{"compound": "Lu2Ti2O7 (lutetium dititanate)", "space_group": "C2/m", "method": "hybrid DFT (HSE06)", "lattice parameter along the a axis [Å]": 6.602, "cell length b [Å]": 9.259, "c-axis length [Å]": 5.216, "mass density [g/cm^3]": 5.918, "nearest-neighbor distance averaged over all atoms [Å]": 1.888, "angle β between the conventional lattice vectors a and c [degrees]": 101.0, "experimental value": "Lu2Ti2O7 (Fd-3m): density 7290 kg/m³, or 7.29 g/cm³"}
{"compound": "bixbyite In2O3", "space_group": "Ia-3", "system": "+1.5% biaxial strain in the (111) plane", "method": "DFT (r2SCAN)", "lattice parameter along the a axis [Å]": 10.21, "mass density [g/cm^3]": 6.931, "nearest-neighbor distance averaged over all atoms [Å]": 2.147, "smallest first-neighbour distance of oxygen [Å]": 2.123, "d_max from O to its first coordination shell [Å]": 2.250, "(111) out-of-plane strain [%]": -1.435, "experimental value": "unstrained In2O3 (cubic, Ia-3): a = 10.14 Å, density 7040 kg/m³"}
{"compound": "Ba2CoAuN", "space_group": "P4/mmm", "system": "at 4.5 GPa", "method": "DFT (r2SCAN)", "lattice parameter along the a axis [Å]": 5.610, "c-axis length [Å]": 3.492, "mass density [g/cm^3]": 8.227, "nearest-neighbor distance averaged over all atoms [Å]": 2.481, "smallest first-neighbour distance of cobalt [Å]": 1.746, "d_max from Co to its first coordination shell [Å]": 1.746}
{"compound": "Cu2ZnAsS4", "space_group": "I-42m", "method": "DFT (r2SCAN)", "lattice parameter along the a axis [Å]": 5.369, "c-axis length [Å]": 10.71, "mass density [g/cm^3]": 4.256, "nearest-neighbor distance averaged over all atoms [Å]": 2.301}
{"compound": "ordered In0.75Ga0.25Se", "space_group": "R3m", "method": "r²SCAN+D3(BJ)", "lattice parameter along the a axis [Å]": 3.951, "c-axis length [Å]": 50.16, "mass density [g/cm^3]": 5.362, "nearest-neighbor distance averaged over all atoms [Å]": 2.599}
{"compound": "Mg4TaNbN6", "space_group": "Cm", "system": "+1.6% biaxial strain in the (100) plane", "method": "DFT (r2SCAN)", "lattice parameter along the a axis [Å]": 5.869, "cell length b [Å]": 10.29, "c-axis length [Å]": 5.324, "mass density [g/cm^3]": 4.702, "nearest-neighbor distance averaged over all atoms [Å]": 1.980, "smallest first-neighbour distance of magnesium [Å]": 2.082}
{"compound": "In2Al2PSb3", "space_group": "P3m1", "method": "DFT (r2SCAN)", "lattice parameter along the a axis [Å]": 4.375, "c-axis length [Å]": 14.40, "mass density [g/cm^3]": 4.731, "nearest-neighbor distance averaged over all atoms [Å]": 2.608}
{"compound": "Mg7Ga", "space_group": "P-6m2", "method": "DFT (r2SCAN)", "remark": "doubtful: the k-mesh, or the interpolation on it, may be too coarse", "lattice parameter along the a axis [Å]": 6.293, "c-axis length [Å]": 4.998}
{"compound": "Sn2TiS2Se4", "space_group": "P-3m1", "system": "+3% biaxial strain in the (0001) plane", "method": "r²SCAN+D3(BJ)", "lattice parameter along the a axis [Å]": 3.812, "c-axis length [Å]": 17.76, "mass density [g/cm^3]": 4.942, "nearest-neighbor distance averaged over all atoms [Å]": 2.644, "smallest first-neighbour distance of selenium [Å]": 2.707, "d_max from Se to its first coordination shell [Å]": 2.708}
{"compound": "h-boron nitride", "system": "+1.2% biaxial strain in the (0001) plane", "method": "r²SCAN+rVV10", "lattice parameter along the a axis [Å]": 2.532, "c-axis length [Å]": 6.459, "mass density [g/cm^3]": 2.298, "nearest-neighbor distance averaged over all atoms [Å]": 1.462, "smallest first-neighbour distance of nitrogen [Å]": 1.462, "d_max from N to its first coordination shell [Å]": 1.462, "experimental value": "unstrained BN (hexagonal (h-BN), P63/mmc): a = 2.504, c = 6.66 Å; unstrained BN (hexagonal, P63/mmc): density 2.25 g/cm³ (theoretical)"}
{"compound": "Ca3Tl3SeS2Cl3", "space_group": "Cm", "system": "+1% uniaxial strain along [100]", "method": "r²SCAN+rVV10", "lattice parameter along the a axis [Å]": 7.130, "cell length b [Å]": 12.19, "c-axis length [Å]": 8.133, "mass density [g/cm^3]": 4.828, "nearest-neighbor distance averaged over all atoms [Å]": 2.846, "smallest first-neighbour distance of selenium [Å]": 2.911}
{"compound": "MgZnSSe", "space_group": "R3m", "method": "DFT (r2SCAN)", "lattice parameter along the a axis [Å]": 4.007, "c-axis length [Å]": 19.60, "mass density [g/cm^3]": 3.668, "nearest-neighbor distance averaged over all atoms [Å]": 2.394, "smallest first-neighbour distance of zinc [Å]": 2.337, "d_max from Zn to its first coordination shell [Å]": 2.462}
{"compound": "La2Rh3Ge", "space_group": "R-3m", "method": "DFT (r2SCAN)", "lattice parameter along the a axis [Å]": 5.729, "c-axis length [Å]": 12.01, "mass density [g/cm^3]": 9.616, "nearest-neighbor distance averaged over all atoms [Å]": 2.709, "smallest first-neighbour distance of lanthanum [Å]": 2.932, "d_max from La to its first coordination shell [Å]": 3.412}
{"compound": "Y2O2Te (yttrium oxytelluride)", "space_group": "I4/mmm", "method": "DFT-PBEsol", "lattice parameter along the a axis [Å]": 3.889, "c-axis length [Å]": 12.30, "mass density [g/cm^3]": 6.022, "nearest-neighbor distance averaged over all atoms [Å]": 2.459, "smallest first-neighbour distance of oxygen [Å]": 2.223, "d_max from O to its first coordination shell [Å]": 2.223}
{"compound": "MgPd5", "space_group": "Cmmm", "system": "+1.2% biaxial strain in the (001) plane", "method": "DFT (r2SCAN)", "lattice parameter along the a axis [Å]": 3.906, "cell length b [Å]": 12.01, "c-axis length [Å]": 3.876, "mass density [g/cm^3]": 10.16, "nearest-neighbor distance averaged over all atoms [Å]": 2.751, "smallest first-neighbour distance of palladium [Å]": 2.751}
{"compound": "W4S3Se5", "space_group": "P3m1", "system": "+1.2% biaxial strain in the (0001) plane", "method": "r²SCAN+D3(BJ)", "lattice parameter along the a axis [Å]": 3.286, "c-axis length [Å]": 25.54, "mass density [g/cm^3]": 8.528, "nearest-neighbor distance averaged over all atoms [Å]": 2.477, "smallest first-neighbour distance of selenium [Å]": 2.526, "d_max from Se to its first coordination shell [Å]": 2.533}